Computed values

- lithium manganese borate (LiMnBO3) (P-6, #174): r2SCAN+U and HSE06 highest electromechanical coupling k² in the thickness-shear mode 4.3 %, maximum clamped-film piezoelectric constant e31,f 0.60 C/m2, (e31,f²/ε)_max 5.5 GPa
- HfV2O6 (Cm): r2SCAN+U and HSE06 highest electromechanical coupling k² in the thickness-shear mode 8.5 %, maximum clamped-film piezoelectric constant e31,f 1.52 C/m2, (e31,f²/ε)_max 7.4 GPa
- barium indate (Ba2In2O5) (I-42m, #121): DFT-r2SCAN highest electromechanical coupling k² in the thickness-shear mode 13.8 %, maximum clamped-film piezoelectric constant e31,f 1.17 C/m2, (e31,f²/ε)_max 8.8 GPa
- ZnInGaSe4 (I-4): r2SCAN+rVV10 and r2SCAN highest electromechanical coupling k² in the thickness-shear mode 0.9 %, maximum clamped-film piezoelectric constant e31,f 0.17 C/m2, (e31,f²/ε)_max 0.31 GPa
- BaB2Se4 (Cc, #9): r2SCAN+rVV10 and r2SCAN highest electromechanical coupling k² in the thickness-shear mode 10.9 %, maximum clamped-film piezoelectric constant e31,f 0.53 C/m2, (e31,f²/ε)_max 3.3 GPa
- Ti2FePtSb2 (I-42d, #122): DFT-r2SCAN highest electromechanical coupling k² in the thickness-shear mode 12.4 %, maximum clamped-film piezoelectric constant e31,f 2.25 C/m2, (e31,f²/ε)_max 16.1 GPa
- AgHg2GaS4 (I-42m, #121): DFT-r2SCAN highest electromechanical coupling k² in the thickness-shear mode 11.9 %, maximum clamped-film piezoelectric constant e31,f 0.80 C/m2, (e31,f²/ε)_max 4.0 GPa
- YAl3N4 (Cm, #8): DFT-r2SCAN highest electromechanical coupling k² in the thickness-shear mode 22.2 %, maximum clamped-film piezoelectric constant e31,f 1.63 C/m2, (e31,f²/ε)_max 24.3 GPa
- ZnMnIn2O6 (R3, #146): r2SCAN+U and HSE06 highest electromechanical coupling k² in the thickness-shear mode 7.9 %, maximum clamped-film piezoelectric constant e31,f 0.93 C/m2, (e31,f²/ε)_max 6.8 GPa
- CuGa2AsSe2 (Cmc21, #36): DFT-r2SCAN highest electromechanical coupling k² in the thickness-shear mode 1.1 %, maximum clamped-film piezoelectric constant e31,f 0.39 C/m2, (e31,f²/ε)_max 1.1 GPa
- ordered In0.75Ga0.25N (Cm, #8): DFT-r2SCAN highest electromechanical coupling k² in the thickness-shear mode 5.3 %, maximum clamped-film piezoelectric constant e31,f 0.91 C/m2, (e31,f²/ε)_max 6.5 GPa
- half-Heusler YNiBi: DFT-r2SCAN highest electromechanical coupling k² in the thickness-shear mode 0.6 %, maximum clamped-film piezoelectric constant e31,f 0.29 C/m2, (e31,f²/ε)_max 0.4 GPa
- K3BiO3 (I-43m, #217): DFT-r2SCAN highest electromechanical coupling k² in the thickness-shear mode 0.0 %, maximum clamped-film piezoelectric constant e31,f 0.01 C/m2, (e31,f²/ε)_max 0 GPa
- terbium chromate(V) (TbCrO4) (I4122, #98): r2SCAN+U and HSE06 highest electromechanical coupling k² in the thickness-shear mode 0.1 %, maximum clamped-film piezoelectric constant e31,f 0.16 C/m2, (e31,f²/ε)_max 0.27 GPa
- SrMgSi2P4 (I-4, #82): DFT-r2SCAN highest electromechanical coupling k² in the thickness-shear mode 13.3 %, maximum clamped-film piezoelectric constant e31,f 1.37 C/m2, (e31,f²/ε)_max 12.8 GPa
- ZnAlPSe (R3m, #160): DFT-r2SCAN highest electromechanical coupling k² in the thickness-shear mode 0.1 %, maximum clamped-film piezoelectric constant e31,f 0.01 C/m2, (e31,f²/ε)_max 0 GPa
- ordered CuIn0.5Al0.5SeS (P1, #1): DFT-r2SCAN highest electromechanical coupling k² in the thickness-shear mode 1.0 %, maximum clamped-film piezoelectric constant e31,f 0.18 C/m2, (e31,f²/ε)_max 0.4 GPa
- Zn3BeTe4 (I-42m): r2SCAN+rVV10 and r2SCAN highest electromechanical coupling k² in the thickness-shear mode 0.2 %, maximum clamped-film piezoelectric constant e31,f 0.08 C/m2, (e31,f²/ε)_max 0.08 GPa
- SrCuF4 (Cmc21, #36): r2SCAN and HSE06 highest electromechanical coupling k² in the thickness-shear mode 10.1 %, maximum clamped-film piezoelectric constant e31,f 0.60 C/m2, (e31,f²/ε)_max 4.3 GPa
- ZnAlON (Pca21, #29): DFT-r2SCAN highest electromechanical coupling k² in the thickness-shear mode 8.6 %, maximum clamped-film piezoelectric constant e31,f 0.99 C/m2, (e31,f²/ε)_max 12.2 GPa
- BaPdWO6 (P312, #149): DFT-r2SCAN highest electromechanical coupling k² in the thickness-shear mode 2.0 %, maximum clamped-film piezoelectric constant e31,f 0.52 C/m2, (e31,f²/ε)_max 1.8 GPa
- MnInAlS4 (I-4): r2SCAN and HSE06 highest electromechanical coupling k² in the thickness-shear mode 2.3 %, maximum clamped-film piezoelectric constant e31,f 0.29 C/m2, (e31,f²/ε)_max 1.1 GPa
- Gd2Ge2O7 (P41212): r2SCAN and HSE06 highest electromechanical coupling k² in the thickness-shear mode 0.0 %, maximum clamped-film piezoelectric constant e31,f 0.07 C/m2, (e31,f²/ε)_max 0.05 GPa
- Gd3InO6 (Cmc21, #36): r2SCAN and HSE06 highest electromechanical coupling k² in the thickness-shear mode 4.5 %, maximum clamped-film piezoelectric constant e31,f 0.68 C/m2, (e31,f²/ε)_max 3.3 GPa
- ordered Ga0.8Al0.2Sb (R3m, #160): r2SCAN+rVV10 and r2SCAN highest electromechanical coupling k² in the thickness-shear mode 0.6 %, maximum clamped-film piezoelectric constant e31,f 0.19 C/m2, (e31,f²/ε)_max 0.3 GPa
- Mg3Al14O24 (Cm, #8): DFT-r2SCAN highest electromechanical coupling k² in the thickness-shear mode 0.2 %, maximum clamped-film piezoelectric constant e31,f 0.21 C/m2, (e31,f²/ε)_max 0.57 GPa
- IrSbS (Pca21, #29): DFT-r2SCAN highest electromechanical coupling k² in the thickness-shear mode 0.2 %, maximum clamped-film piezoelectric constant e31,f 0.21 C/m2, (e31,f²/ε)_max 0.3 GPa
- AgCd2AlTe4 (I-42m, #121): r2SCAN+rVV10 and r2SCAN highest electromechanical coupling k² in the thickness-shear mode 1.1 %, maximum clamped-film piezoelectric constant e31,f 0.15 C/m2, (e31,f²/ε)_max 0.3 GPa
- Na2Co(HPO3)2 (P212121, #19): r2SCAN+U and HSE06 highest electromechanical coupling k² in the thickness-shear mode 0.2 %, maximum clamped-film piezoelectric constant e31,f 0.07 C/m2, (e31,f²/ε)_max 0.06 GPa
- Nb2Co2GaSb (I-42d, #122): DFT-r2SCAN highest electromechanical coupling k² in the thickness-shear mode 3.8 %, maximum clamped-film piezoelectric constant e31,f 1.23 C/m2, (e31,f²/ε)_max 5.0 GPa
- CaLa2HfO6 (R3, #146): DFT-r2SCAN highest electromechanical coupling k² in the thickness-shear mode 6.0 %, maximum clamped-film piezoelectric constant e31,f 0.46 C/m2, (e31,f²/ε)_max 1.0 GPa
- SrLaMnNbO6 (Pc, #7): r2SCAN+U and HSE06 highest electromechanical coupling k² in the thickness-shear mode 0.7 %, maximum clamped-film piezoelectric constant e31,f 0.42 C/m2, (e31,f²/ε)_max 0.66 GPa